crystal; symmetry; case; method; result
rhombohedral ordered GaAs0.5Sb0.5; #160; lattice fixed to that of Ga2PSb; DFT (PBEsol); density of states within about 0.2 eV of the Fermi level 0.025 states/eV per atom
monoclinic W4Mo3; #12; under uniaxial strain of +0.75% in the [001] direction; DFT (PBEsol); "density of states within about 0.2 eV of the Fermi level 0.535 states/eV per atom; energy relative to the unstrained cell 0.791 meV/atom; uniaxial stress, positive in tension 2.449 GPa"
WMo3N4; C2/m; +3% uniaxial strain along [010], other dimensions held; r2SCAN meta-GGA; "density of states within about 0.2 eV of the Fermi level 0.427 states/eV per atom; energy relative to the unstrained cell 16.23 meV/atom; uniaxial stress, positive in tension 17.01 GPa"
tetragonal Fe2CoPd; #123; under biaxial strain of -4.5% in the (001) plane; RPBE; "density of states within about 0.2 eV of the Fermi level 0.911 states/eV per atom; mean Fermi velocity 3.137 10⁵ m/s; spin polarisation near the Fermi level -65.63 %; largest spin moment on one atom 2.828 μB"